First-principles data

Task: estimate the r²SCAN+rVV10 result for the band of the bend of SiH bonded to three Si (2 modes per cell) at the reacting site after the step NH3(g) → NH2* + H* (at two bonded surface atoms (bare Si and bare Si)) on otherwise H-terminated Si(110) (cell area 1.3 nm²) (remark: not checked against measurements; this method's intensities are noisy on Si and Ge, and weak ones by twofold or more; the product may have lower forms).
Answer: infrared band strength per cell for out-of-plane polarisation 1.8 km/mol

Task: estimate the PBEsol result for the band of the bend of OH bonded to Si (the 3rd highest in wavenumber of 4 such; one mode per cell) at the reacting site after the step O-H* + O-MoCl4* → (O)2MoCl3* + HCl (earlier: MoCl5 binds at O-H and loses Cl as HCl) on OH-terminated amorphous SiO2 (4.1 OH nm⁻²) (cell area 1.5 nm²) (remark: not checked against measurements; one small patch, and a learned potential made the glass; the product may have lower forms).
Answer: infrared band strength per cell for out-of-plane polarisation 18 km/mol

Q: What does rev-vdW-DF2 give for the band of the symmetric N-H stretch of hydrogen-bonded NH2 bonded to two Si (one mode per cell) at the reacting site after the step N-MoF5* + NH3 → N-MoF4(NH2)* + HF (earlier: MoF6 binds at N-H and loses F as HF; one surface proton had also moved) on β-Si3N4(0001) covered with NH2 (6.0 nm⁻²) and NH (6.0 nm⁻²) (cell area 1.5 nm²) (remark: not checked against measurements; the product may have lower forms)?
A: The infrared band strength per cell for out-of-plane polarisation is 3.7 km/mol.